formula; method; remark; Schottky barrier Φn [eV]; Schottky barrier Φp [eV]
Pd2Ge–Cd2SeTe(001) interface; r²SCAN with HSE06 band edges; "this method failed a lab check: a barrier's change between two contacts on one III–V crystal; this method failed a lab check: a barrier's change between two nitrides or other such compounds on Si or Ge"; 0.103; 0.993
I4/mcm Fe2B(101)/P41212 SiO2(100) interface, fit 2; r²SCAN+rVV10 with HSE06 band edges; this method failed a lab check: a barrier's change between two metals on one substrate; 3.44; 4.12
P4/mmm TiAl(101) on Pbcm CaNb2O4(010); r²SCAN+rVV10 with HSE06 band edges; this method failed a lab check: a barrier's change between two metals on one substrate; 2.05; 0.0437
Pm-3m TiRu(111) on P-3m1 AgScSe2(10-10); r²SCAN+rVV10 with HSE06 band edges; this method failed a lab check: a barrier's change between two metals on one substrate; 0.603; 0.748
P63/mmc La(0001)/P63/mmc BN(0001) interface; r²SCAN+rVV10 with HSE06 band edges; this method failed a lab check: a barrier's change between two metals on one substrate; 1.34; 4.18
Fm-3m Ag(110) on Pm-3m BaZrO3(100), fit 2; r²SCAN+rVV10 with HSE06 band edges; this method failed a lab check: a barrier's change between two metals on one substrate; 1.24; 3.44
V3Si–SiGe(001) interface; r²SCAN with HSE06 band edges; -; 0.670; 0.364
Fm-3m Al(110)/Fm-3m K2Pt(110) interface, fit 3; r²SCAN+rVV10 with HSE06 band edges; this method failed a lab check: a barrier's change between two metals on one substrate; 0.278; 1.55
Fm-3m TiN(100)/P-3m1 Ge2Sb2Te5(0001) interface; r²SCAN+rVV10 with HSE06 band edges; this method failed a lab check: a barrier's change between two metals on one substrate; -0.237; 0.570
ZrSi2–Ge(001) interface; r²SCAN with HSE06 band edges; "this method failed a lab check: a barrier's change between two contacts on one III–V crystal; this method failed a lab check: a barrier's change between two nitrides or other such compounds on Si or Ge"; 0.456; 0.197
P6/mmm TaB2(10-11)/P63/mmc InGaO3(0001) interface; r²SCAN+rVV10 with HSE06 band edges; this method failed a lab check: a barrier's change between two metals on one substrate; -0.0646; 3.36
monolayer WSe2 on 1T-TaS2; r²SCAN+rVV10 with HSE06 band edges; this method failed a lab check: a barrier's change between two contacts, against spectra; 1.52; 0.232
I4/mcm Ta5Si3(101)/Pnma Sr2Sn(100) interface; r²SCAN+rVV10 with HSE06 band edges; this method failed a lab check: a barrier's change between two metals on one substrate; -0.0121; 0.540
P63/mmc Er(0001) on Fm-3m HfO2(111); r²SCAN+rVV10 with HSE06 band edges; "this method failed a lab check: a barrier's change between two metals on one substrate; 4f levels left out"; 0.780; 4.65
Pmmn CuTe(001)/C2/m Ga2O3(100) interface; r²SCAN+rVV10 with HSE06 band edges; this method failed a lab check: a barrier's change between two metals on one substrate; 0.643; 3.52
P6/mmm VB2(10-11) on R-3m RbErS2(10-14); r²SCAN+rVV10 with HSE06 band edges; "this method failed a lab check: a barrier's change between two metals on one substrate; 4f levels left out"; 0.945; 2.22
P63/mmc Mg(0001)/P42/m La2Pd2O5(110) interface; r²SCAN+rVV10 with HSE06 band edges; this method failed a lab check: a barrier's change between two metals on one substrate; 0.931; 1.93
Pm-3m Ni3Si(100)/Pbcn MgNb2O6(010) interface, fit 2; r²SCAN+rVV10 with HSE06 band edges; this method failed a lab check: a barrier's change between two metals on one substrate; 1.28; 3.90
PdSi–Si(001) interface; r²SCAN with HSE06 band edges; this method failed a lab check: a barrier's change between two nitrides or other such compounds on Si or Ge; 0.626; 0.493
P63/mmc Be(10-10)/F-43m ZnS(110) interface; r²SCAN+rVV10 with HSE06 band edges; this method failed a lab check: a barrier's change between two metals on one substrate; 1.31; 2.10
Fm-3m Rh(110) on P31c Si3N4(10-10); r²SCAN+rVV10 with HSE06 band edges; this method failed a lab check: a barrier's change between two metals on one substrate; 4.00; 2.15
Pa-3 CuS2(100)/P4/nmm BaHfN2(001) interface; r²SCAN+rVV10 with HSE06 band edges; this method failed a lab check: a barrier's change between two metals on one substrate; 1.80; 0.340
Fm-3m LuS(100)/R-3m NaErS2(10-14) interface; r²SCAN+rVV10 with HSE06 band edges; "this method failed a lab check: a barrier's change between two metals on one substrate; 4f levels left out"; 0.209; 2.93
Pmmn Ag3Sn(001)/Pna21 BeSiN2(100) interface; r²SCAN+rVV10 with HSE06 band edges; this method failed a lab check: a barrier's change between two metals on one substrate; 3.53; 2.97
Fm-3m ZrN(100)/Fm-3m RbCl(100) interface, fit 2; r²SCAN+rVV10 with HSE06 band edges; this method failed a lab check: a barrier's change between two metals on one substrate; 0.687; 5.61
Pnma Pt3Ge2(100)/Fm-3m CaF2(111) interface; r²SCAN+rVV10 with HSE06 band edges; this method failed a lab check: a barrier's change between two metals on one substrate; 4.07; 5.42
Pm-3m HfRu(111) on Fm-3m Rb2O(111); r²SCAN+rVV10 with HSE06 band edges; this method failed a lab check: a barrier's change between two metals on one substrate; -0.147; 2.89
P63/mmc AuSn(10-10)/Ibam SiSe2(010) interface, fit 4; r²SCAN+rVV10 with HSE06 band edges; this method failed a lab check: a barrier's change between two metals on one substrate; 0.731; 1.93
R-3m Sb(0001)/Pnma GeS(100) interface; r²SCAN+rVV10 with HSE06 band edges; this method failed a lab check: a barrier's change between two metals on one substrate; 0.855; 0.834
Im-3m Mo(111)/P-3m1 BaMg2As2(0001) interface; r²SCAN+rVV10 with HSE06 band edges; this method failed a lab check: a barrier's change between two metals on one substrate; 0.208; 1.37
P-6m2 WN(10-10)/P3121 Te(10-10) interface, fit 2; r²SCAN+rVV10 with HSE06 band edges; this method failed a lab check: a barrier's change between two metals on one substrate; 0.148; 0.263
Fm-3m TiN(100)/I4/mmm SnF4(001) interface; r²SCAN+rVV10 with HSE06 band edges; this method failed a lab check: a barrier's change between two metals on one substrate; -0.0455; 5.59